Task: estimate the result of a mean-field microkinetic model on rev-vdW-DF2 (worse than guessing on published processes) for thermal ALD of NiAl on Al-terminated NiAl(100) from Ni(dmap)2, then Al(N(CH3)2)3, then H2 (doses: 10 Pa for 2 s then 100 Pa for 10 s then 100 Pa for 10 s, with 5 s purges, dmap: 1-dimethylamino-2-propoxide) (remark: this model missed its lab check; growth from the precursor alone may be false; the precursor already loosens a ligand as it lands; the model has no sink for the precursor's carbon, so any that stays limits growth; saturation is unsure, as dense layers rebuild the surface; by-products leave only because the model's crowding weakens their binding; unlimited, CVD-like growth from an endless supply of gas, off the film's composition, with solid C favoured; not yet steady).
Answer: net Al loading per cycle at T = 200 °C 10 atoms/nm² and net Ni loading per cycle at T = 200 °C 14000 atoms/nm²

Q: What does a mean-field microkinetic model on RPBE//rev-vdW-DF2 (worse than guessing on published processes) give for Ni2Al3 thermal ALD (Ni(CO)4/purge/AlH3(N(CH3)3)/purge) on Al-terminated Ni2Al3(10-11) (doses: 10 Pa for 2 s then 100 Pa for 10 s, with 5 s purges) (remark: this model missed its lab check; growth from the precursor alone may be false; the model has no sink for the precursor's carbon, so any that stays limits growth; saturation is unsure, as dense layers rebuild the surface; the cycles deposit an excess of the co-reactant's metal; the co-reactant alone keeps depositing its own metal; not yet steady)?
A: The net Al loading per cycle at T = 200 °C is 1.1e+06 atoms/nm² and the net Ni loading per cycle at T = 200 °C is 0.072 atoms/nm².